Computed values

BaLa2ThO6 (P-3m1) by r²SCAN → ΔHf -3.66 eV per atom